With PET-MAD-S 1.6 (machine-learned potential), we obtain for Ti₅Si (No. 189) (under 5 GPa pressure) an enthalpy relative to the R32 structure of 41.22 meV/atom.